Calculated properties

| Compound | Symmetry | Functional | Result |
|---|---|---|---|
| Ni3Ga | I4/mmm | PBEsol | density of states within about 0.2 eV of the Fermi level 1.264 states/eV per atom; mean Fermi velocity 1.912 10⁵ m/s; shear modulus (Hill average) 75.66 GPa; Young's modulus (Hill average) 202.3 GPa; elastic constant C11 281.1 GPa; elastic constant C12 149.3 GPa |
| hexagonal niobium diboride | - | PBEsol | density of states within about 0.2 eV of the Fermi level 0.330 states/eV per atom; mean Fermi velocity 8.349 10⁵ m/s |